Relaxed structures from a DFT study of interstitial F near the interface of amorphous HfO2 on amorphous In3GaZn2O8

They can include metastable forms and reference structures, such as a clean host or a free molecule. Learned potentials proposed many of the starting structures, and made any amorphous part.

A periodic cell (FGa10Hf40In30O160Zn20, charge -1), relaxed in r2SCAN:
261
Lattice="11 0 0 0 11 0 0 0 26.6804" pbc="T T T"
O 7.928 1.001 0.049
In 1.784 9.2 0.124
O 4.364 5.802 0.35
O 4.699 0.213 0.683
Ga 0.855 4.063 0.734
O 3.592 8.309 0.828
O 10.505 5.398 0.914
In 9.666 1.812 0.983
O 0.485 7.749 1.039
Zn 5.014 2.031 1.055
O 6.964 9.614 1.289
O 7.057 5.343 1.518
In 9.801 9.39 1.748
O 8.928 7.431 1.792
Zn 7.002 7.511 1.804
In 1.994 0.94 1.906
O 0.61 2.573 1.907
O 0.816 10.173 1.86
O 1.96 5.05 1.959
In 4.848 9.617 2.042
Zn 7.177 0.441 2.059
In 3.709 6.543 2.143
O 9.172 0.276 2.449
In 8.927 5.216 2.369
Ga 0.758 6.448 2.375
O 3.564 2.243 2.471
O 6.415 2.301 2.513
Zn 5.944 4.149 2.476
O 9.168 3.137 2.802
O 5.371 7.678 2.898
O 3.145 10.488 3.076
Zn 3.013 3.867 3.312
O 2.121 7.332 3.298
O 4.619 5.051 3.501
O 5.841 10.809 3.573
O 10.563 5.879 3.661
In 1.597 9.255 3.728
Zn 4.303 0.98 3.849
O 10.366 9.094 3.903
Zn 7.71 2.378 3.966
In 0.012 3.371 4.004
O 0.659 1.287 4.296
O 7.937 5.628 4.273
In 9.952 0.105 4.511
In 9.286 7.379 4.614
In 5.785 6.593 4.719
O 1.859 3.955 4.823
O 7.332 8.122 4.846
O 8.05 0.702 4.984
In 6.661 9.963 5.312
O 3.509 1.383 5.519
O 7.061 3.095 5.691
O 9.818 3.676 5.671
O 3.85 6.912 5.725
O 1.87 9.283 5.802
Ga 8.115 4.642 5.871
In 1.544 1.159 6.232
In 2.617 5.269 6.24
O 4.766 9.71 6.348
O 6.333 5.506 6.388
O 10.667 0.024 6.535
O 9.911 7.906 6.535
Ga 3.376 8.473 6.568
Ga 4.268 0.417 6.901
Zn 5.505 3.585 6.875
In 7.644 1.43 6.978
Zn 0.311 9.159 6.973
O 7.469 10.352 7.214
O 5.579 1.57 7.429
O 3.834 4.231 7.516
O 8.807 5.297 7.494
O 1.023 5.536 7.497
In 10.589 3.98 7.684
O 2.742 0.303 7.904
O 0.86 2.256 7.931
Ga 9.146 7.048 7.929
O 9.091 2.323 8.106
Zn 6.388 6.047 8.197
O 2.886 8.085 8.316
In 10.329 0.571 8.569
O 6.337 4.068 8.821
O 7.545 7.56 8.755
O 0.507 9.745 8.867
Zn 1.469 6.73 8.984
In 7.03 9.678 9.1
O 10.41 7.023 9.285
Zn 5.422 1.314 9.432
Zn 2.139 1.944 9.357
In 2.644 9.814 9.518
In 4.318 4.457 9.566
O 4.974 10.382 9.604
O 7.29 1.189 9.716
O 9.061 10.025 9.738
In 8.027 3.353 9.76
O 10.058 4.239 9.815
O 5.283 6.424 9.828
O 3.988 2.439 9.897
O 2.652 5.64 10.24
Ga 10.513 8.791 10.258
O 10.44 1.201 10.524
O 2.312 0.46 10.745
O 1.333 7.995 10.721
Ga 9.806 5.907 10.783
In 7.013 7.064 11.015
In 3.753 7.213 11.062
O 1.655 2.966 11.198
O 8.008 5.258 11.171
O 6.647 9.093 11.177
In 8.542 0.558 11.26
O 9.169 7.659 11.338
In 10.608 3.033 11.605
O 3.541 9.16 11.6
Ga 5.15 10.132 11.571
O 8.495 2.688 11.776
Zn 0.768 0.384 11.86
In 3.555 1.925 11.941
O 4.054 4.075 12.096
In 2.029 4.795 12.118
O 10.807 9.691 12.077
O 5.431 0.899 12.234
O 10.871 5.247 12.188
O 5.368 6.771 12.53
In 1.341 8.344 12.792
Zn 8.05 4.213 12.907
In 9.13 8.795 13.106
O 8.077 10.698 13.056
O 10.806 1.506 13.157
O 2.557 6.583 13.218
Ga 4.981 5.112 13.261
O 2.595 0.993 13.571
O 5.205 9.861 13.67
O 6.393 4.104 13.798
O 10.703 7.513 13.889
O 1.216 3.922 13.967
O 7.711 7.67 14.034
Zn 5.862 8.05 13.974
Hf 6.346 0.438 14.221
Zn 3.375 10.368 14.338
O 9.201 4.594 14.412
Hf 10.977 5.597 14.393
Zn 9.757 0.714 14.677
Hf 1.166 2.027 14.702
O 2.235 8.776 14.673
O 4.303 5.297 14.996
O 5.178 1.942 15.09
Hf 3.123 6.988 15.343
O 8.054 0.46 15.4
O 0.459 10.935 15.366
Zn 8.279 6.708 15.551
O 10.414 2.417 15.671
O 4.882 7.981 15.651
Hf 5.797 3.902 15.774
O 1.48 5.912 15.854
O 2.442 2.384 16.238
O 5.827 10.775 16.168
O 9.989 5.961 16.259
O 3.09 10.738 16.281
O 7.464 2.818 16.38
Hf 9.246 3.87 16.433
O 6.93 5.463 16.367
Hf 1.345 9.745 16.665
Hf 4.317 1.218 16.853
O 7.627 7.96 17.008
Hf 5.794 8.943 17.182
Hf 7.768 0.937 17.327
O 4.631 3.416 17.345
O 2.501 7.84 17.278
O 10.791 8.305 17.358
O 0.131 4.116 17.589
O 9.461 10.709 17.639
Hf 0.645 6.436 17.685
Hf 2.012 3.335 17.924
O 8.611 4.658 18.206
O 5.916 1.282 18.323
O 9.22 2.096 18.251
Hf 7.062 6.027 18.333
Hf 9.02 8.826 18.297
O 5.291 7.379 18.396
O 4.471 9.895 18.49
O 7.204 10.036 18.495
O 1.254 10.69 18.453
O 3.349 1.889 18.689
O 2.179 5.198 18.73
O 0.881 2.15 19.127
Hf 10.46 0.58 19.226
O 5.96 4.823 19.326
Hf 3.581 8.123 19.332
Hf 10.042 3.691 19.439
Hf 5.214 3.016 19.469
O 10.658 5.867 19.494
O 8.336 7.206 19.45
O 1.452 7.704 19.687
O 9.955 9.513 19.97
Hf 5.868 10.7 20.014
Hf 2.475 0.687 20.096
O 6.808 2.449 20.501
O 9.809 1.958 20.712
O 8.696 4.512 20.717
Hf 1.499 5.795 20.673
O 3.596 6.593 20.685
O 2.685 9.701 20.66
O 4.487 1.005 20.761
O 5.053 9.016 20.851
O 0.613 0.187 20.989
O 0.485 4.001 21.034
Hf 9.264 6.361 21.122
Hf 0.658 9.078 21.145
O 4.263 3.689 21.163
O 7.295 10.662 21.356
O 2.287 1.898 21.746
O 0.055 7.004 21.845
Hf 7.476 3.494 21.995
O 7.959 7.608 22.039
Hf 0.298 2.15 22.104
Hf 4.363 5.475 22.267
O 6.39 5.227 22.35
Hf 3.844 9.111 22.489
O 2.221 5.668 22.57
Hf 8.194 9.512 22.611
Hf 4.147 2.089 22.721
O 1.886 8.567 22.72
O 10.173 9.466 22.744
O 8.858 5.387 23.066
O 6.187 2.409 23.244
O 4.271 10.885 23.182
O 8.887 2.662 23.293
O 4.678 7.443 23.294
O 3.982 4.015 23.642
O 0.51 0.677 23.724
O 0.437 3.262 23.809
Hf 7.276 6.56 23.803
Hf 1.389 6.939 23.884
O 7.458 8.576 24.277
O 8.491 10.928 24.277
O 3.18 1.718 24.517
Hf 9.735 4.233 24.561
Hf 10.399 10.263 24.7
Hf 7.496 1.821 24.753
O 5.694 5.796 24.898
O 10.969 5.905 24.905
O 3.026 9.114 25.02
O 6.043 0.543 25.123
O 2.814 6.316 25.101
O 0.36 8.456 25.175
Hf 1.183 1.865 25.263
Hf 4.069 10.937 25.358
O 8.048 3.589 25.546
O 8.447 6.183 25.486
O 5.347 9.299 25.526
Hf 3.871 4.395 25.614
Hf 4.47 7.483 25.631
Hf 7.185 9.938 25.934
O 10.764 0.559 26.189
O 10.616 3.126 26.204
O 2.2 3.496 26.269
Zn 6.772 4.872 26.344
Hf 10.024 7.118 26.325
O 9.221 9.156 26.323
O 5.342 3.303 26.387
O 2.261 0.368 26.482
F 6.396 7.499 26.625

A periodic cell (FGa10Hf40In30O160Zn20, net moment 1 μB), relaxed in r2SCAN:
261
Lattice="11 0 0 0 11 0 0 0 26.6804" pbc="T T T"
O 5.26 3.398 0.108
O 4.256 5.843 0.339
In 1.664 9.32 0.281
O 4.984 10.994 0.487
Ga 0.835 4.104 0.733
O 3.418 8.328 0.727
In 9.479 1.961 0.877
O 10.57 5.475 0.927
O 8.196 3.684 0.993
Zn 4.869 1.78 1.083
O 0.304 7.898 1.159
F 6.71 5.646 1.511
O 7.479 9.72 1.459
O 8.789 7.312 1.633
Zn 6.9 7.764 1.613
In 9.631 9.456 1.766
O 0.666 10.3 1.923
O 0.393 2.737 1.953
O 1.933 5.08 1.991
In 4.647 9.59 2.011
Zn 5.685 4.006 2.067
In 3.619 6.565 2.134
Zn 7.17 0.437 2.328
In 1.648 1.086 2.314
In 8.814 5.242 2.324
O 9.188 0.509 2.441
O 3.419 2.202 2.432
Ga 0.676 6.475 2.361
O 6.197 2.196 2.626
O 5.29 7.724 2.807
O 3.017 10.509 3.044
O 9.028 3.264 3.164
Zn 3.012 3.893 3.318
O 2.042 7.38 3.267
O 4.64 5.028 3.353
O 5.717 10.687 3.534
O 10.481 5.915 3.656
In 1.454 9.261 3.74
Zn 4.276 0.977 3.829
O 10.202 9.164 3.889
Zn 7.501 2.478 4.039
In 10.943 3.58 4.07
O 7.859 5.656 4.248
O 0.627 1.37 4.28
In 9.85 0.23 4.492
In 5.754 6.556 4.627
In 9.198 7.405 4.632
O 1.854 3.987 4.827
O 7.244 8.126 4.792
O 7.898 0.702 4.962
In 6.582 9.94 5.332
O 3.457 1.382 5.483
O 3.799 6.916 5.642
O 7.03 3.128 5.799
O 9.795 3.775 5.761
O 1.796 9.285 5.782
Ga 8.063 4.694 5.897
In 1.5 1.207 6.243
In 2.59 5.295 6.275
O 4.693 9.722 6.328
O 6.279 5.555 6.373
O 10.614 0.088 6.49
O 9.845 7.934 6.536
Ga 3.32 8.466 6.519
Ga 4.207 0.427 6.888
Zn 5.466 3.608 6.924
In 7.587 1.417 7.02
Zn 0.242 9.199 6.959
O 7.419 10.34 7.217
O 5.517 1.565 7.43
O 3.795 4.251 7.547
O 8.73 5.335 7.54
O 0.987 5.571 7.509
In 10.552 4.024 7.74
O 2.685 0.32 7.889
O 0.825 2.287 7.942
Ga 9.106 7.081 7.953
O 9.052 2.332 8.117
Zn 6.351 6.073 8.193
O 2.843 8.097 8.268
In 10.3 0.6 8.567
O 6.299 4.087 8.833
O 7.503 7.586 8.771
O 0.461 9.774 8.838
Zn 1.452 6.76 8.997
In 6.988 9.69 9.116
O 10.38 7.043 9.294
Zn 5.372 1.302 9.434
Zn 2.109 1.952 9.364
In 2.609 9.806 9.508
In 4.293 4.473 9.602
O 4.919 10.373 9.614
O 7.247 1.187 9.7
O 9.03 10.039 9.738
In 7.99 3.372 9.768
O 10.032 4.252 9.833
O 5.259 6.439 9.845
O 3.959 2.449 9.897
O 2.629 5.671 10.255
Ga 10.486 8.815 10.257
O 10.415 1.211 10.528
O 2.292 0.457 10.734
O 1.317 8.05 10.692
Ga 9.786 5.926 10.798
In 6.999 7.078 11.015
In 3.755 7.213 11.119
In 8.508 0.568 11.249
O 1.637 2.97 11.204
O 7.991 5.269 11.179
O 6.614 9.104 11.183
O 9.148 7.675 11.35
In 10.588 3.038 11.611
O 3.508 9.162 11.644
Ga 5.117 10.134 11.585
O 8.47 2.693 11.772
Zn 0.751 0.392 11.851
In 3.545 1.926 11.937
O 4.051 4.088 12.084
In 2.018 4.801 12.119
O 10.798 9.701 12.083
O 5.417 0.898 12.237
O 10.859 5.255 12.192
O 5.388 6.773 12.554
In 1.352 8.367 12.783
Zn 8.047 4.223 12.911
O 8.061 10.703 13.045
In 9.134 8.807 13.121
O 10.812 1.514 13.16
O 2.579 6.602 13.194
Ga 4.981 5.108 13.264
O 2.6 0.992 13.568
O 5.208 9.859 13.683
O 6.391 4.097 13.799
O 10.72 7.521 13.885
O 1.226 3.938 13.968
Zn 5.876 8.054 13.994
O 7.726 7.699 14.076
Hf 6.363 0.426 14.22
Zn 3.381 10.37 14.335
O 9.198 4.604 14.415
Hf 10.978 5.606 14.392
Zn 9.783 0.719 14.683
Hf 1.184 2.039 14.693
O 2.241 8.774 14.686
O 4.31 5.294 15.001
O 5.199 1.931 15.096
Hf 3.145 6.993 15.348
O 8.084 0.439 15.399
O 0.487 10.946 15.38
Zn 8.289 6.703 15.569
O 10.435 2.427 15.661
O 4.904 7.977 15.678
Hf 5.814 3.897 15.773
O 1.495 5.923 15.841
O 2.473 2.373 16.223
O 5.864 10.76 16.177
O 10.005 5.956 16.266
O 3.125 10.716 16.289
O 7.482 2.808 16.372
Hf 9.259 3.861 16.43
O 6.943 5.453 16.385
Hf 1.371 9.733 16.657
Hf 4.348 1.198 16.849
O 7.652 7.945 17.043
Hf 5.827 8.938 17.204
Hf 7.801 0.921 17.32
O 2.531 7.827 17.295
O 4.652 3.416 17.354
O 10.82 8.29 17.369
O 0.164 4.114 17.584
O 9.495 10.678 17.65
Hf 0.667 6.421 17.671
Hf 2.048 3.316 17.909
O 9.266 2.083 18.211
O 8.632 4.642 18.215
O 5.953 1.276 18.306
Hf 9.057 8.802 18.324
Hf 7.082 6.017 18.352
O 5.32 7.382 18.425
O 4.51 9.9 18.528
O 7.245 10.03 18.524
O 1.313 10.657 18.467
O 3.377 1.87 18.676
O 2.216 5.181 18.725
O 0.915 2.129 19.104
Hf 10.512 0.555 19.205
Hf 3.605 8.138 19.34
Hf 5.247 2.991 19.438
Hf 10.074 3.667 19.414
O 5.988 4.816 19.365
O 10.696 5.856 19.499
O 8.368 7.179 19.476
O 1.488 7.694 19.717
O 10.021 9.468 19.995
Hf 5.933 10.702 20.045
Hf 2.527 0.657 20.092
O 6.859 2.427 20.465
Hf 1.544 5.757 20.644
O 4.544 1.04 20.723
O 9.841 1.92 20.657
O 8.739 4.487 20.727
O 3.636 6.609 20.683
O 2.744 9.68 20.711
O 5.134 9.041 20.911
O 0.656 0.164 20.992
O 0.498 3.972 21.026
O 4.29 3.678 21.141
Hf 9.318 6.33 21.13
Hf 0.727 9.053 21.172
O 7.367 10.657 21.4
O 2.31 1.909 21.713
O 0.129 6.95 21.877
Hf 7.523 3.446 21.965
Hf 0.307 2.112 22.069
O 8.007 7.562 22.059
Hf 4.418 5.47 22.213
O 6.432 5.143 22.405
O 2.282 5.595 22.536
Hf 3.943 9.077 22.569
Hf 8.25 9.461 22.619
Hf 4.155 2.143 22.651
O 1.995 8.518 22.792
O 10.265 9.357 22.777
O 4.135 -0.001 23.074
O 8.895 5.38 23.078
O 6.214 2.277 23.177
O 9.014 2.542 23.153
O 4.903 7.307 23.274
O 0.631 0.66 23.712
O 4.111 4.05 23.664
O 0.511 3.239 23.777
Hf 7.253 6.539 23.798
Hf 1.375 6.848 23.819
O 8.653 10.845 24.191
O 7.335 8.595 24.253
Hf 7.577 1.592 24.545
Hf 9.802 4.162 24.462
O 3.304 1.857 24.59
Hf 10.55 10.232 24.673
O 3.778 9.127 24.785
O 6.128 0.134 24.862
O 10.929 5.911 24.888
O 2.845 6.263 25.016
O 5.801 5.757 25.095
Hf 4.102 0.055 25.198
O 7.99 3.478 25.187
O 0.6 8.48 25.233
Hf 1.202 1.867 25.282
Hf 3.867 4.37 25.633
O 8.387 6.194 25.553
Hf 4.529 7.383 25.621
Hf 7.305 9.881 26.029
O 10.636 3.163 26.138
O 10.785 0.597 26.169
O 9.299 9.131 26.205
O 2.326 0.234 26.314
O 2.194 3.5 26.306
Zn 6.987 4.674 26.311
Hf 10.017 7.1 26.343
O 7.901 0.935 26.508
O 6.04 8.344 26.565

A periodic cell (FGa10Hf40In30O160Zn20, net moment 1 μB), relaxed in r2SCAN:
261
Lattice="11 0 0 0 11 0 0 0 26.6804" pbc="T T T"
O 2.383 0.443 -0.002
O 8.036 0.966 0.019
In 1.795 9.223 0.206
O 4.396 5.844 0.337
O 4.504 0.219 0.66
Ga 0.849 4.066 0.708
O 10.475 5.411 0.872
O 3.617 8.317 0.852
In 9.705 1.788 0.998
Zn 4.918 2.05 1.081
O 0.417 7.748 1.06
O 6.81 9.703 1.25
O 7.064 5.371 1.489
Zn 6.96 7.498 1.843
In 9.868 9.334 1.796
O 0.583 2.622 1.913
O 1.964 5.044 1.93
O 0.865 10.136 1.921
Zn 7.223 0.439 2.071
In 3.718 6.526 2.141
In 4.806 9.606 2.126
In 1.89 0.961 2.164
O 8.833 7.521 2.262
O 9.207 0.236 2.442
Zn 5.968 4.14 2.442
In 8.915 5.203 2.372
Ga 0.758 6.425 2.378
O 3.541 2.232 2.523
O 6.392 2.268 2.474
O 9.136 3.116 2.788
O 5.349 7.67 2.94
O 3.154 10.476 3.191
O 2.124 7.305 3.284
Zn 3.014 3.878 3.351
O 4.63 5.029 3.474
O 10.588 5.769 3.644
O 5.86 10.803 3.595
Zn 4.362 1.003 3.888
In 1.639 9.199 3.852
Zn 7.695 2.349 3.955
In 10.985 3.449 4.006
O 10.449 9.115 3.973
O 0.704 1.303 4.236
O 7.919 5.589 4.267
In 9.986 0.117 4.524
In 9.22 7.402 4.534
In 5.763 6.556 4.756
O 1.861 3.908 4.868
O 8.07 0.674 4.971
O 7.267 8.07 4.975
In 6.664 9.946 5.352
O 3.543 1.421 5.531
O 7.051 3.05 5.667
O 9.801 3.64 5.684
O 3.857 6.868 5.796
Ga 8.092 4.609 5.859
O 1.907 9.138 5.911
In 1.567 1.304 6.222
In 2.615 5.229 6.299
O 6.301 5.416 6.383
O 4.767 9.702 6.387
O 10.747 0.068 6.521
O 9.89 7.909 6.471
Ga 3.436 8.418 6.681
Ga 4.263 0.414 6.913
Zn 5.486 3.533 6.88
In 7.657 1.425 6.975
Zn 0.279 9.157 6.959
O 7.511 10.352 7.224
O 5.595 1.538 7.438
O 3.811 4.153 7.55
O 8.772 5.31 7.471
O 0.996 5.559 7.493
In 10.553 4.002 7.699
O 2.714 0.349 7.871
O 0.865 2.319 7.934
Ga 9.125 7.078 7.88
O 9.097 2.308 8.112
Zn 6.493 5.978 8.179
O 3.018 8.07 8.485
In 10.354 0.571 8.568
O 7.541 7.576 8.727
O 6.362 4 8.81
O 0.523 9.723 8.858
Zn 1.389 6.689 9.025
In 7.043 9.687 9.107
O 10.364 7.025 9.254
Zn 2.114 2.036 9.388
Zn 5.439 1.306 9.451
In 2.627 9.928 9.481
In 4.364 4.419 9.589
O 4.936 10.382 9.592
O 7.303 1.144 9.731
O 9.086 10.024 9.736
In 8.039 3.319 9.784
O 10.049 4.241 9.814
O 5.361 6.354 9.764
O 3.998 2.417 9.909
O 2.69 5.64 10.197
Ga 10.508 8.774 10.264
O 10.462 1.222 10.517
In 3.784 7.355 10.643
O 2.291 0.509 10.75
O 1.265 7.896 10.735
Ga 9.791 5.913 10.776
In 7.004 7.056 11.045
O 6.587 9.072 11.135
O 1.66 3.01 11.18
O 8 5.252 11.165
In 8.584 0.551 11.267
O 9.154 7.661 11.333
In 10.625 3.052 11.634
O 3.478 9.145 11.566
Ga 5.106 10.125 11.567
O 8.51 2.68 11.792
Zn 0.763 0.374 11.872
In 3.554 1.941 11.956
O 4.055 4.078 12.076
In 2.048 4.848 12.078
O 10.819 9.68 12.069
O 5.42 0.892 12.218
O 10.873 5.258 12.169
O 5.247 6.808 12.447
In 1.362 8.327 12.784
Zn 8.096 4.234 12.911
O 8.047 10.655 13.021
In 9.13 8.78 13.114
O 10.797 1.493 13.158
Ga 4.99 5.146 13.206
O 2.261 6.476 13.43
O 2.594 0.983 13.565
O 5.18 9.849 13.635
O 6.411 4.148 13.748
O 1.214 3.888 13.928
O 10.682 7.553 13.928
Zn 5.815 8.024 13.92
O 7.667 7.622 13.964
Hf 6.351 0.412 14.184
Zn 3.373 10.36 14.341
O 9.263 4.629 14.393
Hf 0.075 5.636 14.382
Zn 9.773 0.712 14.691
Hf 1.176 2.03 14.688
O 2.247 8.767 14.689
O 5.205 1.943 15.047
O 4.331 5.303 14.96
O 8.064 0.423 15.372
Hf 3.114 6.948 15.36
O 0.468 10.929 15.358
Zn 8.308 6.696 15.488
O 4.878 7.972 15.625
O 10.424 2.409 15.678
Hf 5.83 3.901 15.717
O 1.524 5.823 15.944
O 5.825 10.764 16.132
O 2.467 2.4 16.216
O 7.501 2.805 16.331
O 6.981 5.44 16.337
O 10.026 5.973 16.255
O 3.094 10.753 16.282
Hf 9.268 3.89 16.396
Hf 1.354 9.738 16.636
Hf 4.337 1.234 16.81
O 7.648 7.947 16.972
Hf 5.81 8.927 17.136
Hf 7.789 0.928 17.291
O 4.696 3.41 17.313
O 2.52 7.825 17.291
O 10.812 8.299 17.353
O 0.115 4.095 17.603
O 9.486 10.688 17.614
Hf 0.638 6.428 17.694
Hf 1.993 3.324 17.903
O 8.615 4.627 18.197
O 5.933 1.272 18.291
O 9.215 2.056 18.267
Hf 7.077 6.008 18.302
O 5.304 7.35 18.349
Hf 9.03 8.809 18.268
O 1.267 10.67 18.444
O 4.497 9.868 18.466
O 7.226 10.029 18.462
O 3.365 1.904 18.666
O 2.191 5.161 18.748
O 0.885 2.124 19.12
Hf 10.467 0.549 19.21
O 5.982 4.817 19.335
Hf 3.591 8.093 19.262
Hf 5.231 3.01 19.423
Hf 10.031 3.654 19.426
O 8.357 7.18 19.423
O 10.664 5.835 19.503
O 1.45 7.668 19.675
Hf 2.491 0.665 20.048
O 9.963 9.486 19.965
Hf 5.905 10.7 19.97
O 6.806 2.407 20.484
O 2.716 9.667 20.609
O 4.497 0.977 20.733
O 9.813 1.92 20.713
O 8.697 4.482 20.722
Hf 1.513 5.76 20.656
O 3.614 6.596 20.671
O 5.115 8.994 20.798
O 0.641 0.159 20.975
O 0.484 3.972 21.036
O 4.285 3.661 21.15
Hf 9.286 6.331 21.096
Hf 0.688 9.055 21.115
O 7.311 10.639 21.346
O 2.305 1.872 21.718
O 0.081 6.982 21.854
Hf 7.476 3.442 21.976
O 7.973 7.577 22.012
Hf 0.316 2.12 22.069
Hf 4.382 5.453 22.227
O 6.405 5.181 22.368
Hf 3.908 9.081 22.387
O 2.254 5.623 22.552
Hf 8.232 9.479 22.572
Hf 4.159 2.074 22.67
O 1.939 8.566 22.701
O 10.212 9.45 22.737
O 8.887 5.372 23.061
O 6.199 2.332 23.24
O 4.304 10.848 23.152
O 8.898 2.631 23.288
O 4.665 7.423 23.27
O 4.022 3.99 23.64
O 0.503 0.666 23.718
O 0.453 3.231 23.8
Hf 7.304 6.531 23.781
Hf 1.417 6.929 23.815
O 7.52 8.537 24.253
O 8.512 10.883 24.285
O 3.156 1.664 24.477
Hf 9.733 4.194 24.531
Hf 10.434 10.236 24.679
Hf 7.519 1.779 24.753
O 0.011 5.862 24.845
O 5.72 5.826 24.916
O 2.832 6.335 25.081
O 0.366 8.419 25.135
O 2.971 9.16 25.115
O 6.049 0.539 25.248
Hf 1.209 1.887 25.229
Hf 4.072 10.913 25.269
O 5.357 9.284 25.393
O 8.032 3.567 25.517
O 8.48 6.159 25.48
Hf 3.878 4.431 25.595
Hf 4.471 7.493 25.629
Hf 7.207 9.861 25.913
O 10.965 0.465 26.216
O 10.615 3.083 26.189
O 2.194 3.535 26.219
Hf 10.103 7.071 26.215
Zn 6.781 4.853 26.329
O 5.302 3.325 26.437
O 9.222 9.076 26.388
F 6.479 7.599 26.623
